We ran DFT (r2SCAN) on an O atom (bonded to 1 Ga and 3 Zn; 3.78 Å from the defect) at an O vacancy (charge 0; the missing O was bonded to 1 Ga and 3 Zn; nearest metals Ga at 1.4 Å, Zn at 2.0 Å, Zn at 2.4 Å, Zn at 2.5 Å and Ga at 3.4 Å) in amorphous Ga-Zn oxide (Ga:Zn = 1:2) (remark: not checked against measurements; a learned potential made the glass; includes a lasting rearrangement of the glass; with the core hole its sign may differ) and found that its initial-state O 1s binding-energy shift (relative to its element's mean in the defect-free film) is 0.05 eV and its initial-state O 1s binding-energy shift (relative to the same atom without the defect) is -0.40 eV. We ran binary-encounter-Bethe (BEB) theory on Hartree-Fock orbitals with an ωB97M-V threshold on gaseous IMe (name: 1,3-dimethylimidazol-2-ylidene) (remark: not checked against measurements) and found that its total electron-impact ionization cross section at 10 eV is 0.582 Å², its total electron-impact ionization cross section at 12 eV is 1.44 Å² and its total electron-impact ionization cross section at 15 eV is 2.72 Å². When the reaction 2 Co(acac)3(g) + 9 Al(CH3)3(g) → Co2Al9(s) + 9/2 CH3CHCH2(g) + 15/2 C2H4(g) + 12 CO(g) + 33/2 CH4(g) (acac: acetylacetonate) is calculated with rev-vdW-DF2 (remark: this method missed its lab check, putting depositions too far uphill), the electronic reaction energy is 9.72 eV, the reaction free energy with each gas at 1 bar (200 °C) is -10.02 eV, the reaction free energy with each gas at 1 bar (300 °C) is -13.83 eV and the reaction free energy with each gas at 1 bar (400 °C) is -17.55 eV. When an O atom (bonded to 3 In and 1 Zn; 3.64 Å from the defect) at an O vacancy (charge +2; the missing O was bonded to 2 Ga and 1 Zn; nearest metals Zn at 2.1 Å, Ga at 2.4 Å, Zn at 2.9 Å, Ga at 2.9 Å and In at 3.1 Å) in glassy InGaZnO$_4$ is calculated with DFT (r2SCAN) (remark: not checked against measurements; a learned potential made the glass; without the cell's charged background, about 0.2 eV higher per unit of positive charge; with the core hole its sign may differ), the initial-state O 1s binding-energy shift (relative to its element's mean in the defect-free film) is 0.10 eV and the initial-state O 1s binding-energy shift (relative to the same atom without the defect) is 0.07 eV. We ran HSE06 ΔSCF on r2SCAN geometries on Be on B's site next to S on N's site in BN [F-43m] (charge 0, atom: S with 3 B at 1.77 Å and 1 Be at 1.85 Å, part of the defect) (remark: such values missed their lab check, which had only other elements) and found that its core-level S 2p binding-energy shift (relative to S on N's site at charge +1) is -1.47 eV. When a Cl$_{O}$-Si$_{Al}$ pair in corundum (alumina) (charge +1, spin 1/2, about C1 symmetry, nucleus: Al with 5 O at 1.78 to 2.01 Å and 1 Cl at 2.12 Å, 4.1 Å from the atom with the most spin) is calculated with r2SCAN on HSE06 geometries (remark: this charge is never the stable one), the quadrupole coupling eQVzz/h of ²⁷Al is -5.33 MHz and the net spin on the atom (in its Voronoi cell) is 0.010 electrons. When the dissociation SiHCl$_3$* → SiCl$_3$* + H* on the Ni-terminated δ-Ni$_2$Si(100) surface (axis setting b < a < c) precovered with 22.9 Ni atoms per nm² (1.05 nm² cell) is calculated with RPBE//rev-vdW-DF2 (remark: the saddle is mainly another motion than the bond's breaking; it binds differently on the clean surface), the energy of the transition state less that on the clean surface, both relative to the gas is 0.61 eV. When the conversion of singlet octahedral [GaBr$_2$(H$_2$O)$_4$]⁺ to singlet trigonal bipyramidal [GaBr$_2$(H$_2$O)$_3$]⁺ in aqueous solution (balanced by liquid water) is calculated with r2SCAN-D4/SMD//B3LYP-D4 with no outer waters (remark: not checked against measurements), the standard Gibbs energy change at 25 °C is 8.3 kJ/mol. When adsorbed N$_2$ on Me-amd-precovered (3.1 nm⁻²) Ru(0001) (1.59 nm² cell, Me-amd: N,N'-dimethylacetamidinate) is calculated with rev-vdW-DF2 (remark: this method missed its lab check on clean surfaces; the clean surface's cell may differ in width), the change in adsorption energy from the clean surface (positive if weaker) is -0.05 eV. We ran DFT (r2SCAN) on cleavage on the (211) plane of Rh [Fm-3m] (cut between atomic planes 0.78 Å apart) (remark: r2SCAN probably overstates the clean faces' magnetism) and found that its rigid separation energy (at a rigid opening of 1.05 Å) is 2.862 J/m², its rigid separation energy (at a rigid opening of 1.4 Å) is 3.647 J/m², its rigid separation energy (at a rigid opening of 1.9 Å) is 4.409 J/m², its rigid separation energy (at a rigid opening of 2.6 Å) is 4.976 J/m², its rigid separation energy (at a rigid opening of 3.6 Å) is 5.269 J/m² and its rigid separation energy (rigidly separated, far apart) is 5.357 J/m². When the Ni$_{Si}$ defect in Si (silicon) (charge -1, 1 unpaired electron, no free-carrier scattering, 1e20 defects/cm³) is calculated with HSE06 (partly with r2SCAN force constants) + T-matrix and Boltzmann transport (remark: the same calculation in r2SCAN missed its lab check on dopants that give free carriers; leaves out scattering by the defect's spin or reorientation; rough, as its electronic state depends on the k-points), the lattice thermal conductivity at 200 K is 41.5 W/(m K), the lattice thermal conductivity at 400 K is 31.0 W/(m K) and the lattice thermal conductivity at 600 K is 24.9 W/(m K). We ran ωB97M-V/SMD//B3LYP-D4 with 12 explicit outer waters and a learned potential's vibrations on the aqueous conversion of [Bi(H2PO4)2(H2O)4]⁺ (pentagonal pyramidal, singlet, ligand bound by 2 phosphoryl O, protonated at phosphoryl O ×4) to [Bi(H2PO4)2(H2O)5]⁺ (capped octahedral, singlet, ligand bound by 2 phosphoryl O, protonated at phosphoryl O ×4) (balanced by liquid water; ligand, in any protonation state: phosphate) (remark: not checked against measurements; unsure by about 10 kJ/mol) and found that its standard Gibbs energy change at 25 °C is 3.0 kJ/mol. When a polar o-phase (Pca21) Hf$_{0.5}$Zr$_{0.5}$O$_2$ (100) film with 6 layers of metal ions and vacuum on both sides (polar axis c, Hf and Zr in alternate planes, with 2 H2O taken up on each face per 26 Å² cell) is calculated with r2SCAN+rVV10 (remark: not checked against measurements; the bare film is only metastable; sensitive to the arrangement of H), the change in ionisation energy from the bare film (from the bulk band edge, mean of both faces) is -1.63 eV. We ran r2SCAN on HSE06 geometries on an Y$_{Al}$-Vac$_{Al}$ pair in AlN (aluminum nitride) (charge 0, spin 3/2, about Cs symmetry, nucleus: N with 2 Al at 1.82 Å and 1 Y at 2.16 Å, 3.29 Å from the atom with the most spin) (remark: in a test radical the isotropic part was over 25% off the all-electron value) and found that its isotropic ¹⁴N hyperfine coupling a is 14.7 MHz and its axial ¹⁴N hyperfine coupling b (A∥ = a + 2b) is 11.2 MHz. When the Si-O bond-breaking step in the wet etch of Si(OH)$_3$-OGa(OH)$_2$(H$_2$O) (cluster model of Ga silicate) by aqueous F⁻ (3 further explicit waters, etchant at 1 mol/L, associative path) is calculated with ωB97M-V/SMD//B3LYP-D4 (remark: this method missed its lab check; includes the metal's uptake of water; the metal may hold too few waters; forms with a further bridge, which can be much lower, were left out), the electronic energy of the first transition state relative to the separated reactants (Si-F forms) is -36.0 kJ/mol. We ran optB88-vdW//rev-vdW-DF2 on TaF/Si-terminated TaSi$_2$(10$\bar{1}$2) with an Cl precoverage of 3.9 nm⁻² (1.53 nm² cell) (remark: the same calculation in rev-vdW-DF2 missed its lab check on clean surfaces) and found that its formation energy (against Ta(s), HF(g) and H2(g)) is -1.61 eV and its change in adsorption energy from the clean surface (positive if weaker) is 0.04 eV. When an isolated 0.46 nm thick (10$\bar{1}$0) slab of IrAl$_3$ [P6$_3$/mmc] (4 atomic layers, both faces Al-terminated, 300 K, current along [1-210]) is calculated with PBEsol + non-self-consistent spin-orbit coupling on rescaled r2SCAN geometries (remark: not checked against measurements; partly reconstructed from the ideal cut), the ballistic conductance per width is 3.09 G₀/nm, the ballistic conductance per cross-sectional area is 0.518 ×10¹⁵ S/m², the ratio to the bulk's ballistic conductance per area is 1.94 and the ratio to the bulk's conductivity (at the same constant relaxation time) is 1.81. When an In atom (with a share of the trapped electrons; neighbours O at 2.11, 2.30, 2.44 and 2.55 Å; nearest metal Ga at 2.75 Å; 3.47 Å from the defect) at interstitial H (charge -1; as a hydroxyl; nearest metals Ga at 2.5 Å, Zn at 2.7 Å, In at 2.7 Å, Ga at 3.0 Å and In at 3.0 Å) in amorphous In-Ga-Zn oxide (In:Ga:Zn = 1:4:1) is calculated with LAK ΔSCF on r2SCAN geometries (remark: not checked against measurements; a learned potential made the glass; it may ionize in a larger cell; metals trap two of the electrons, and in HSE06 such forms are almost never as stable as charge +1; includes a lasting rearrangement of the glass; without the cell's charged background, about 0.2 eV higher per unit of positive charge), the core-level In 3d binding-energy shift (relative to its element's mean in the defect-free film) is -0.71 eV. When bulk InAs (F-43m) in which 3.12% of the indium sites are occupied by titanium (impurity density 5.6×10²⁰ cm⁻³) (periodic array of neutral dopants, at the undoped r2SCAN+rVV10 lattice, site symmetry -42m) is calculated with DFT (r2SCAN) (remark: not checked against measurements; another form is close in energy, and other methods may prefer it), the mean nearest-neighbor distance of Ti is 2.532 Å, the displacement of Ti from the lattice site is 0.00 Å, the magnetic moment per dopant is 0.93 μB, the mean nearest-neighbor distance of the replaced atom in the undoped host is 2.634 Å, the mean linear lattice strain if the cell were freed is -0.104 % and the linear lattice strain per dopant density is -1.87 Å³. We ran DD-r2SCAN on W on Hf's site next to a vacancy of Hf in monoclinic HfO2 [P21/c] (net spin 2 μB at charge +2 and 1 μB at charge +1) (remark: the same atoms are lower as another defect; the pair isn't bound at some charges) and found that its transition level above valence band (+2/+1) is 1.42 eV and its transition level below conduction band (+2/+1) is 5.16 eV. When the gas-phase reaction HfCpCl3 + SiCl(OSiH3)3 → HfCl4 + Si(OSiH3)3(cyclo[CHCHCHCHCH]) (second reactant: a molecular model of a chloride; surface modeled: silica) is calculated with transition-state theory with Eckart tunneling on ωB97M-V//ωB97X-D3(BJ) (remark: not checked against measurements), the log10 of the rate constant in cm³ molecule⁻¹ s⁻¹ (100 °C, high-pressure limit) is -46.1, the log10 of the rate constant in cm³ molecule⁻¹ s⁻¹ (200 °C, high-pressure limit) is -40.1, the log10 of the rate constant in cm³ molecule⁻¹ s⁻¹ (300 °C, high-pressure limit) is -36.1 and the log10 of the rate constant in cm³ molecule⁻¹ s⁻¹ (400 °C, high-pressure limit) is -33.3. We ran DFT (r2SCAN) on a vacancy of Al next to a vacancy of O in rhombohedral LaAlO3 [R-3c] (charge -3) (remark: the vacancy's electrons may be shared out unevenly) and found that its Bader charge of O (mean over 4 atoms 2.2 Å from the defect's centre) is -1.46 e, its Bader charge of La (one atom 2.6 Å from the defect's centre) is 1.96 e, its Bader charge of La (mean over 2 atoms 2.7 Å from the defect's centre) is 2.00 e, its Bader charge of La (one atom 2.8 Å from the defect's centre) is 2.03 e, its Bader charge of Al (one atom 2.8 Å from the defect's centre) is 1.76 e and its Bader charge of O (one atom 3.0 Å from the defect's centre) is -1.45 e. When N on O's site next to a vacancy of In in bixbyite In2O3 [Ia-3] (on the In site with 6 O neighbours at a mean 2.19 Å, net spin 0 μB at charge +2 and 1 μB at charge +1) is calculated with DD-r2SCAN (remark: it has rearranged away from the named sites; one charge is never the lowest (negative U); the host also self-traps holes; from an extrapolated curve; such barriers missed their lab check, and real ones can be far lower), the Marcus capture barrier (hole capture at charge +1) is 0.18 eV. We ran optB88-vdW//rev-vdW-DF2 on the reaction Al(CH3CH(CH2)CH3)2(hfac)* → Al(CH3CH(CH2)CH3)2* + hfac* on Al/Cu-terminated η2-CuAl(001) (axes b < c < a) (hfac: hexafluoroacetylacetonate) (remark: the same calculation in rev-vdW-DF2 missed its lab check; only an estimate, as no saddle converged) and found that its activation barrier from the adsorbed reactant is 1.37 eV and its energy of the transition state relative to the gas-phase reactant is -2.01 eV. When hydroxylated monoclinic ZrO2(001), with 7.5 bridging OH per nm², after adsorbing 5.6 HF per nm² (1.07 nm² cell) is calculated with r2SCAN+rVV10 (remark: a lower structure may exist; a rebuilt layer, which a real surface needn't reach), the mean Bader charge (added F bonded to 1 Zr) is -0.77 e and the mean F-Zr bond length (added F bonded to 1 Zr) is 2.056 Å. When a C$_{N}$-Si$_{N}$ pair in beta-silicon nitride [P6$_3$/m] (charge +1, spin 1/2, on the N site with 3 Si at a mean 1.73 Å and the N site with 3 Si at a mean 1.73 Å, about C1 symmetry, nucleus: Si with 3 N at 1.70 to 1.72 Å and 1 Si at 2.21 Å, 2.21 Å from the atom with the most spin) is calculated with PBEsol on HSE06 geometries (remark: this charge is never the stable one; the isotropic part lacks core polarization), the isotropic ²⁹Si hyperfine coupling a is -24.5 MHz and the axial ²⁹Si hyperfine coupling b (A∥ = a + 2b) is -4.50 MHz. When one boron atom introduced into the amorphous TiN structure (in one cell, at the highest saddle of the easiest endless path, with nearby atoms N 1.37, Ti 2.05, Ti 2.07, Ti 2.14 Å away) is calculated with DFT (r2SCAN) (remark: a learned potential made the glass), the Bader charge of B is 0.24 e, the rough partial volume of B is 7.8 Å³ and the largest displacement of a host atom (one of N) is 0.37 Å. When the fragmentation of surface-bound [Al(CH$_3$CH(CH$_2$)CH$_3$)2(acac)] into Al(CH$_3$CH(CH$_2$)CH$_3$)2 and acac adsorbates on the aluminum/ruthenium-terminated (110) facet of RuAl (acac: acetylacetonate) is calculated with rev-vdW-DF2 (remark: the barrier may be too low, as DFT didn't follow the whole path; DFT didn't follow the whole path), the Al-O distance in the transition state (breaking bond) is 2.51 Å, the magnitude of the transition state's imaginary frequency (rigid slab) is 119 cm-1, the net Bader charge on the adsorbate in the transition state is -0.95 e and the zero-point correction to the forward barrier is -0.01 eV. When parallel-stacked bilayer GaSe in the AbbA BccB configuration (under a vertical pressure of 8 GPa, sites lettered from the bottom, anions in capitals) is calculated with DFT (LDA) (remark: not checked against measurements), the interlayer spacing between the facing atomic planes is 2.488 Å, the electrostatic potential step (vacuum above minus below) is -73.2 mV, the interlayer shear mode of rigid layers is 33.4 cm-1, the interlayer breathing mode of rigid layers is 58.2 cm-1 and the mean electrostatic potential at the upper layer's atoms minus the lower's is -76.8 mV. When F randomly substituted for Mo in Mo (molybdenum) [Im$\bar{3}$m] (3.0 per 100 lattice sites) is calculated with DFT-PBEsol (remark: many defects may have changed form on relaxing), the density of states at the Fermi level is 0.60 states/(eV atom). When the etch step (*Ge)GeH(OH)2 + HCl(g) → *GeH + GeHCl(OH)2(g) (HCl breaking the last Ge-Ge back bond) on H-terminated Ge(111) (one H per surface Ge atom) (1.25 nm² cell) is calculated with r2SCAN+rVV10, the change in the cell's outward dipole (at the transition state, from the surface before the step) is -0.30 e Å, the Hirshfeld charge of the reacting Cl atom (at the transition state) is -0.24 e, the Hirshfeld charge of the reacting H atom (at the transition state) is -0.03 e and the change in the cell's outward dipole (after the step, with any gaseous product gone, from the surface before the step) is 0.03 e Å. When the surface reaction Co(CH$_2$CHCH$_2$)* + H* = Co* + CH$_3$CHCH$_2$* on the Co/Si-terminated (110) facet of CoSi$_2$ is calculated with RPBE//rev-vdW-DF2 (remark: the saddle is only one stage's, and another may be higher; DFT didn't follow the whole path), the activation barrier from the separately adsorbed reactants is 0.53 eV.